Calculated properties

rev-vdW-DF2 gives RhH(PF3)4* dissociation to Rh(PF3)4* + H* on NH/Rh(111) with 5.7 NH species/nm² (1.57 nm² cell) a Rh–H distance in the transition state, breaking bond of 2.32 Å, an imaginary frequency of the transition state (magnitude, rigid slab) of 494 cm⁻¹, a q_Bader(ads) at the TS of -0.84 e and a ZPE correction to Ea,fwd of -0.04 eV.